DFT results

Task: estimate the DFT (PBEsol) result for Au substituting for Pb (site 4 of 4) in Pb4Sn2SeTe5 in P3m1 (1 in 12).
Answer: calculated largest energy gap near the Fermi level 0.233 eV and calculated energy gap between occupied and unoccupied states 0.000 eV

Task: estimate the HSE03 result for neutral V_{Sn} (next to 6 Au) in AuCuSn2 in P-3m1, trigonal (36-atom supercell).
Answer: near-Fermi-level density of states (DOS, window half-width ≈ 0.4 eV) 0.328 states/eV per atom

Q: What does MS0 give for a (100) slab of RuSiTi in Pnma, orthorhombic (d_slab = 12.1 Å)?
A: The near-Fermi-level density of states (DOS, window half-width ≈ 0.2 eV) is 0.661 states/eV per atom.

Task: estimate the GAM result for a (100) film of Pd2Zn5 (film thickness ~13 Å).
Answer: near-Fermi-level density of states (DOS, window half-width ≈ 0.2 eV) 0.366 states/eV per atom

Task: estimate the r²SCAN+rVV10 result for a (100) slab of Cl6Cs2CuMn in I4/mmm, tetragonal (d_slab = 3.6 Å).
Answer: calculated band gap 0.98 eV

Q: What does HSE06 hybrid DFT give for neutral V_{C} (site 2 of 3) in C3Nb3Ti in R3m, rhombohedral (28-atom supercell)?
A: The near-Fermi-level density of states (DOS, window half-width ≈ 0.4 eV) is 0.367 states/eV per atom.

Task: estimate the r²SCAN+D3(BJ) result for a (100) slab of CaK2S4Sn2 in C2/m, monoclinic (d_slab = 19.5 Å).
Answer: calculated band gap 1.40 eV

Q: What does r2SCAN meta-GGA give for Co3Fe13 in P4/mmm, tetragonal?
A: The formation energy per atom is -0.10 eV/atom.